At the PBEsol level, a 6-atom Nb cluster on Cu(100) (lowest form found, unreacted with the surface) (remark: the same calculation in r2SCAN+rVV10 missed its lab check) shows a −E_form per atom of the adsorbed cluster, relative to isolated adatoms (positive = stable) of 2.06 eV, an E_detach (one atom to an isolated adatom) of 2.91 eV, an energy per atom relative to the bulk metal of 1.24 eV, an energy to split into supported clusters of 4 and 2 atoms of 1.76 eV and an energy to split into supported clusters of 3 and 3 atoms of 2.68 eV.
At the r2SCAN-D4//ωB97X-D3(BJ) level, the gas-phase dissociative ionization e⁻ + V(NtBu)H3 → VH3⁺ (rearranged) + NtBu + 2 e⁻ (remark: not checked against measurements) shows a thermodynamic threshold (T = 0 K) of 11.53 eV.